Simulation summary

tetragonal AlZnIr2 in #123, (103) face by r2SCAN meta-GGA -> surface energy 2.44 J/m^2
Ag2SnTeS2 in Imm2, (011) surface by r2SCAN+rVV10 (remark: may be polar) -> surface energy 0.56 J/m^2